First-principles data

transition-state theory on rev-vdW-DF2//r²SCAN+rVV10 gives the reaction C4H7O* → C3H7* + CO* at a full inhibitor layer of butanal (bound by butanal → C4H7O* + H*; 3.8 per nm²) on clean (001) surface of C54-type TiSi<sub>2</sub> (1.57 nm² cell) (remark: r2SCAN+rVV10 missed its lab check on layers' densities and losses; the product can fall back, so it assumes a further step that takes 1 s; the products may lie far above their lowest places; the slab has a lower form) a log10 of the net turnover frequency in s⁻¹ at 150 °C, neglecting competing reactions of -15.4, a log10 of the net turnover frequency in s⁻¹ at 250 °C, neglecting competing reactions of -12.5, a log10 of the net turnover frequency in s⁻¹ at 350 °C, neglecting competing reactions of -10.5 and a log10 of the net turnover frequency in s⁻¹ at 450 °C, neglecting competing reactions of -9.0. r²SCAN+rVV10//rev-vdW-DF2 gives the surface reaction SiH<sub>3</sub>OH_ads → SiH<sub>3</sub>_ads + OH_ads on Mo<sub>3</sub>Si(110), Si termination (remark: the same calculation in rev-vdW-DF2 missed its lab check) an activation barrier relative to the adsorbed reactant of 0.33 eV and an apparent activation barrier, referenced to the gas-phase reactant of -1.39 eV.